First-principles data

HSE06 predicts that the (10-10) face of MgBa₂F₆ (space group P-3m1) (19.9 Å thick layer) has a calculated E_g^dir of 6.796 eV.
HSE06 predicts that the (100) face of AgRbH₂Br₄ (space group I222) (9.2 Å thick layer) has a calculated E_g^dir of 3.517 eV.
HSE06 gives BiPO₄ (space group Cmcm) a calculated E_g^dir of 5.485 eV.
optB86b-vdW gives a two-dimensional structure of ZrHf₂S₃Se₃ (space group P31m) (2 layers thick) a calculated E_g^dir of 1.425 eV.